First-principles data

Ni2BeSi2 [P3m1] | r²SCAN | calculated density: 5.35 g/cm³ | energy relative to the most stable decomposition products: 48 meV per atom | cohesive energy: 4.91 eV/atom | D(E_F): 0.22 per eV per atom
Ca2Zn2SiN4 [C2/m] | r²SCAN | calculated density: 4.34 g/cm³ | energy relative to the most stable decomposition products: 188 meV per atom | cohesive energy: 4.19 eV/atom
Ba2GeAs2 [P2_1/c] | r2SCAN+rVV10 | calculated density: 5.29 g/cm³ | energy relative to the most stable decomposition products: -23 meV per atom | cohesive energy: 4.04 eV/atom
AsCl6 [C2/m] | r2SCAN+D4 | calculated density: 2.31 g/cm³ | energy relative to the most stable decomposition products: 59 meV per atom
La2Bi2Ti3O12 [I4/mmm] | r²SCAN | calculated density: 7.12 g/cm³ | energy relative to the most stable decomposition products: 2 meV per atom | cohesive energy: 6.17 eV/atom
K4BeAs2 [R-3m] | GGA-PBE | calculated density: 2.13 g/cm³ | energy relative to the most stable decomposition products: -60 meV per atom | cohesive energy: 2.30 eV/atom
Zr2Ni2In [P42/mnm] | r²SCAN | calculated density: 8.05 g/cm³ | cohesive energy: 5.16 eV/atom | D(E_F): 0.567 per eV per atom
K3AlH6 [P2_1/c] | GGA-PBE | calculated density: 1.59 g/cm³ | energy relative to the most stable decomposition products: -12 meV per atom | cohesive energy: 2.18 eV/atom
Sn2P2Se6 [P2_1/c] | r²SCAN | calculated density: 4.76 g/cm³ | energy relative to the most stable decomposition products: 12 meV per atom | cohesive energy: 3.13 eV/atom [lab value: density = 5.056 g/cm³ (single crystal, calculated from X-ray cell)]
ferberite (FeWO4) [P2/c] | GGA-PBE | calculated density: 7.48 g/cm³ | energy relative to the most stable decomposition products: 45 meV per atom | cohesive energy: 6.07 eV/atom [lab value: density = 7.5 g/cm³ (ferberite, natural mineral)]
Sr2GeTcO6 [P4/mmm] | r²SCAN | calculated density: 6.24 g/cm³ | energy relative to the most stable decomposition products: 55 meV per atom | cohesive energy: 5.50 eV/atom | D(E_F): 0.01 per eV per atom
Li7Mn3P5 [C2] | r²SCAN | calculated density: 2.49 g/cm³ | energy relative to the most stable decomposition products: 61 meV per atom | cohesive energy: 3.21 eV/atom | D(E_F): 0.26 per eV per atom
LiNiO2 [I41/a] | r2SCAN+U | calculated density: 4.84 g/cm³ | energy relative to the most stable decomposition products: 4 meV per atom [lab value: LiNiO2 (rhombohedral CsCl2I type, R-3m): density = 4.81 g/cm³]
K2CrReO6 [Fm-3m] | r2SCAN+U | calculated density: 5.90 g/cm³ | energy relative to the most stable decomposition products: 62 meV per atom
LiHCl2 [Pnnm] | optB86b-vdW | calculated density: 2.01 g/cm³
LiCaBi [Pnma] | GGA-PBE | calculated density: 5.37 g/cm³ | energy relative to the most stable decomposition products: -99 meV per atom | cohesive energy: 2.84 eV/atom